tetragonal AgFe2GaTe4 (#121)
functional: r2SCAN+rVV10
crystal density: 5.77 g/cc
ΔE vs. competing phases: 86 meV/atom
cohesive energy: 3.37 eV per atom